{"compound": "cobalt antimonate (CoSb2O6)", "space_group": "P-31m", "method": "PET-OMat-S (machine-learned potential)", "remark": "without LO-TO splitting", "highest zone-center phonon [cm⁻¹]": 621}
{"compound": "Hf2ZrN", "space_group": "Cmmm", "method": "HSE12s", "remark": "without LO-TO splitting", "highest zone-center phonon [cm⁻¹]": 637}
{"compound": "Zr2SSe3", "space_group": "Cm", "method": "rVV10", "remark": "doubtful: it relaxed to a cell whose proportions differ from the given one's by over 8%; without LO-TO splitting", "highest zone-center phonon [cm⁻¹]": 240}
{"compound": "CoNi4Au3", "space_group": "Cmmm", "method": "EAM (force field)", "remark": "without LO-TO splitting", "highest zone-center phonon [cm⁻¹]": 226}